Simulation summary

With HSE06, we obtain for the point defect Bi_{Ga} in monoclinic gallium sesquioxide (charge +1, spin 1/2, on the Ga site with 6 O at a mean 2.00 Å, about Cs symmetry, nucleus: O with 2 Ga at 1.86 to 1.97 Å and 1 Bi at 2.14 Å, 2.14 Å from the atom with the most spin, mean of 2 alike) a ¹⁷O principal hyperfine coupling constant (smallest in magnitude) of -39.7 MHz, a ¹⁷O A-tensor eigenvalue of intermediate magnitude of -40.1 MHz, a ¹⁷O A-tensor eigenvalue of largest magnitude of -121 MHz and a core spin-polarisation contribution to A_iso(¹⁷O) of 22.3 MHz.